First-principles data

formula	symmetry	system	method	remark	highest zone-center phonon frequency [cm-1]
ZrAlB4	Pmmm	+2% biaxial strain in the (001) plane	PBE	without LO-TO splitting	932
tetragonal Al2BaMg3Nb2O12	I4mm	-	SevenNet-l3i5 (machine-learned potential)	without LO-TO splitting	914
tetragonal Mg2Sb	I4/mmm	-	PET-OMAD-S (machine-learned potential)	without LO-TO splitting	263
tetragonal AlGaIn2N4	I-4	under biaxial strain of +3% in the (001) plane, other dimensions fixed	PBEsol	without LO-TO splitting	608
monoclinic CoFeMnNi	P2/m	-	MEAM (force field)	without LO-TO splitting	285
pyrochlore lutetium hafnate	-	-	MACE-MPA-0 (machine-learned potential)	without LO-TO splitting	800
trigonal ordered Cd0.5Zn0.5Te	P3m1	-2.4% (0001) biaxial strain	PET-OMat-S (machine-learned potential)	without LO-TO splitting	168
monoclinic BIn4Sb5	Cm	-	PET-OMat-S (machine-learned potential)	without LO-TO splitting	508
rhombohedral calcium dichloride	R-3m	-	r2SCAN+D3(BJ)-ATM	without LO-TO splitting	237
trigonal HgNSbSi	P3m1	-	MACE-MPA-0 (machine-learned potential)	without LO-TO splitting	732
tetragonal ordered Sn0.25Si0.75	P-4m2	+2.25% [110] uniaxial strain	r2SCAN	without LO-TO splitting	450
trigonal GeSSe	P3m1	-	PBE+D3(BJ)	without LO-TO splitting	348
platinum ditelluride	-	2D sheet	PBE	without LO-TO splitting	175
GeZr3O8	Pmmm	-	PBEsol	without LO-TO splitting	682
Cd3SbAs	Cmme	-	PET-MAD-S 1.6 (machine-learned potential)	without LO-TO splitting	178
Lu6ZnPbC2	P4/mmm	-	PET-MAD-S 1.6 (machine-learned potential)	without LO-TO splitting	539
trigonal Al2Ni	P-3m1	under biaxial strain of +1.5% in the (0001) plane, other dimensions fixed	MEAM (force field)	without LO-TO splitting	314
MoTe2	-	sheet	PBE	without LO-TO splitting	281
hexagonal NaNbSe2	P6_3/mmc	-2.4% (0001) biaxial strain	MACE-MPA-0 (machine-learned potential)	without LO-TO splitting	287
cubic vanadium monohydride	Fm-3m	lattice parameters set to NiH values	MACE-MPA-0 (machine-learned potential)	without LO-TO splitting	1405
monoclinic ordered TiSi0.75Ge0.25	P2/m	-	PET-OMAD-S (machine-learned potential)	without LO-TO splitting	375
rhombohedral Cl8Hf3Na2	R-3m	-	SevenNet-0 (machine-learned potential)	without LO-TO splitting	268
monoclinic Ge4NiPd2Pt	Pm	-	SevenNet-0 (machine-learned potential)	without LO-TO splitting	216
orthorhombic BaHf2O6Pb	Pmm2	-	PBEsol	without LO-TO splitting	738